BN (F-43m), vacancy of N next to interstitial H, charge +1, spin 1/2, about C3v symmetry; DD-PBE0 on HSE06 geometries; net spin on all the B atoms: 0.71 electrons; net spin on all the H atoms: 0.17 electrons; net spin on all the N atoms: 0.13 electrons